Calculated properties

* perovskite CsCdF3, +2% biaxial strain in the (111) plane: GGA-PBE static dielectric constant 10.7
* cubic Laves phase LuCo2 (Fd-3m): GGA-PBE DOS within ~0.2 eV of E_F 1.169 states/eV per atom, spin polarization P close to the Fermi level -62.93 %, largest local spin magnetic moment μ_spin 1.182 Bohr magnetons
* Li3InGa2S6, sheet: GGA-PBEsol enthalpy of formation -0.81 eV atom⁻¹
* tetragonal AlScGaN3 (I4mm): GGA-PBEsol orientationally averaged effective hole mass (harmonic average) 0.312 m_e